First-principles data

Crystal & System & Functional & Remark & Fermi contact coupling of 91Zr at the atom carrying the most spin, charge state +1 [MHz] \\
\hline
an O vacancy near the interface of amorphous ZrO2 on amorphous SiO2 & 2.0 Å into the amorphous ZrO2 from interface 2, at a site bonded to 3 Zr & HSE06 & one site in one model; this method missed its lab check & -30.5 \\